formula & symmetry & theory & result & observed \\
\hline
C14H15BrN2O & P-1 & r2SCAN+rVV10 shifted to the HSE06 gap & refractive index at 589 nm (at 33° from a) 1.61; refractive index at 589 nm (at 46° from c) 1.88; refractive index at 589 nm (at 38° from b) 2.02 & - \\
BiSbS3 & Pnma & r2SCAN+rVV10 shifted to the HSE06 gap & refractive index at 589 nm (along a) 4.14; refractive index at 589 nm (along b) 4.17; refractive index at 589 nm (along c) 3.74 & - \\
Cl6CoMnTl & P1 & r2SCAN+U+rVV10 shifted to the HSE06 gap & refractive index at 589 nm (at 30° from c) 1.76; refractive index at 589 nm (at 12° from b) 2.06; refractive index at 589 nm (at 34° from a) 2.22 & - \\
claudetite (arsenious oxide) & P21/c & r2SCAN+rVV10 shifted to the HSE06 gap & refractive index at 589 nm (at 38° from c) 1.98; refractive index at 589 nm (along b) 2.06; refractive index at 589 nm (at 12° from a) 2.08 & refractive index 1.92 (claudetite, at 589 nm, anisotropic crystal) \\
C16H12Cd3N2O16 & P-1 & r2SCAN+rVV10 shifted to the HSE06 gap & refractive index at 589 nm (at 23° from a) 1.60; refractive index at 589 nm (at 17° from c) 1.89; refractive index at 589 nm (at 27° from b) 1.91 & - \\
CuGd2RbSe4 & Cmcm & r2SCAN+rVV10 shifted to the HSE06 gap & refractive index at 589 nm (along a) 2.79; refractive index at 589 nm (along b) 2.66; refractive index at 589 nm (along c) 2.86 & - \\
C7H5AgN2 & P21/c & r2SCAN+rVV10 shifted to the HSE06 gap & refractive index at 589 nm (at 10° from a) 1.91; refractive index at 589 nm (along b) 2.03; refractive index at 589 nm (at 25° from c) 2.10 & - \\
Ag3PS3 & R3c & r2SCAN shifted to the HSE06 gap & refractive index at 589 nm (across c) 2.93; refractive index at 589 nm (along c) 2.70 & - \\
As2O6Sr & P-31m & r2SCAN shifted to the HSE06 gap & refractive index at 589 nm (across c) 1.82; refractive index at 589 nm (along c) 1.78 & - \\
Br6CeInSr & P-31c & r2SCAN+U shifted to the HSE06 gap & refractive index at 589 nm (across c) 1.80; refractive index at 589 nm (along c) 1.77 & - \\
ordered CaTe0.5S0.5 & P63/mmc & r2SCAN+rVV10 shifted to the HSE06 gap & refractive index at 589 nm (across c) 2.48; refractive index at 589 nm (along c) 2.47 & - \\
PbI2 & P63mc & r2SCAN shifted to the HSE06 gap + spin-orbit coupling & refractive index at 589 nm (across c) 3.09; refractive index at 589 nm (along c) 2.82 & PbI2 (P-3m1): refractive index 2.8 (at 589 nm, in the basal plane), refractive index 2.13 (at 589 nm, along c) \\
BiO9SmW2 & Pnma & r2SCAN shifted to the HSE06 gap & refractive index at 589 nm (along a) 2.16; refractive index at 589 nm (along b) 2.26; refractive index at 589 nm (along c) 2.17 & - \\
FeLi4O6Ru & C2 & r2SCAN+U shifted to the HSE06 gap & refractive index at 589 nm (perpendicular to the ab plane) 2.32; refractive index at 589 nm (along b) 2.58; refractive index at 589 nm (along a) 2.63 & - \\
LiTi2(AsO4)3 & R-3c & r2SCAN shifted to the HSE06 gap & refractive index at 589 nm (across c) 1.91; refractive index at 589 nm (along c) 1.89 & - \\
Cl6Na2Pa & P42/mnm & r2SCAN+rVV10 shifted to the HSE06 gap & refractive index at 589 nm (across c) 1.66; refractive index at 589 nm (along c) 1.68 & - \\
TlHgI & P4/nmm & r2SCAN+rVV10 shifted to the HSE06 gap & refractive index at 589 nm (across c) 4.01; refractive index at 589 nm (along c) 3.60 & - \\
CuF6Ru & P-1 & r2SCAN shifted to the HSE06 gap & refractive index at 589 nm (nearly perpendicular to the ac plane) 2.09; refractive index at 589 nm (at 34° from a) 2.23; refractive index at 589 nm (at 34° from c) 2.58 & - \\
BaBi2Ca2 & P-3m1 & r2SCAN shifted to the HSE06 gap + spin-orbit coupling & refractive index at 589 nm (across c) 3.25; refractive index at 589 nm (along c) 3.98 & - \\
BaCu(SO4)2 & P-1 & r2SCAN shifted to the HSE06 gap & refractive index at 589 nm (at 54° from b) 1.64; refractive index at 589 nm (at 32° from c) 1.70; refractive index at 589 nm (at 13° from a) 1.72 & - \\
Li3S6V2Zr & C2/m & r2SCAN shifted to the HSE06 gap & refractive index at 589 nm (at 3° from b) 2.66; refractive index at 589 nm (nearly perpendicular to the ab plane) 2.72; refractive index at 589 nm (at 7° from a) 3.39 & - \\
BrFrI2Pb & P4/mmm & r2SCAN shifted to the HSE06 gap + spin-orbit coupling & refractive index at 589 nm (across c) 2.86; refractive index at 589 nm (along c) 2.50 & - \\
α-Cs2MoO4 & Pnma & r2SCAN shifted to the HSE06 gap & refractive index at 589 nm (along a) 1.79; refractive index at 589 nm (along b) 1.78; refractive index at 589 nm (along c) 1.77 & - \\
Am3CmZr4O14 & R-3m & r2SCAN shifted to the HSE06 gap & refractive index at 589 nm (across c) 2.12; refractive index at 589 nm (along c) 2.07 & - \\